Simulation summary

Task: estimate the HSE06 result for O-vacancy defect near the interface between Si4O5N2 and Si(001) (4.7 Å into the amorphous Si4O5N2 from interface 1, total charge 0, reaction: among the atoms of Si-Si + HF, a step that breaks F-H and forms Si-H and Si-F) (remark: one path at one site in one model; the products have a lower arrangement; not checked against measurements).
Answer: energy of the final state relative to the neutral site alone and HF in the gas -3.67 eV